Simulation summary

r²SCAN run on Y2AuGe in Amm2 (remark: without LO-TO splitting) finished: maximum zone-center phonon frequency (no LO-TO splitting) = 180 cm^-1
PBEsol run on HgSiS in No. 31 (remark: without LO-TO splitting) finished: maximum zone-center phonon frequency (no LO-TO splitting) = 366 cm^-1
SOGGA run on WZnAl₂ in No. 119, biaxially strained by -1% in the (001) plane (remark: without LO-TO splitting) finished: maximum zone-center phonon frequency (no LO-TO splitting) = 384 cm^-1
HSE12s run on LaPt₂Al in No. 166 (remark: without LO-TO splitting) finished: maximum zone-center phonon frequency (no LO-TO splitting) = 305 cm^-1
r²SCAN run on CdBe₃S₃Se in No. 25, uniaxially strained by +3% along [100], zero transverse strain (remark: without LO-TO splitting) finished: maximum zone-center phonon frequency (no LO-TO splitting) = 594 cm^-1
BEEF-vdW run on A15 Mo₃Ir, P = 5 GPa (remark: without LO-TO splitting) finished: maximum zone-center phonon frequency (no LO-TO splitting) = 276 cm^-1
SevenNet-0 (machine-learned potential) run on ordered Ge₁.₅Si₁.₅C in No. 25, P = 1.5 GPa (remark: doubtful: it relaxed to a cell whose proportions differ from the given one's by over 8%; without LO-TO splitting) finished: maximum zone-center phonon frequency (no LO-TO splitting) = 699 cm^-1
HSE06 run on TiMnGa in No. 107 (remark: without LO-TO splitting) finished: maximum zone-center phonon frequency (no LO-TO splitting) = 346 cm^-1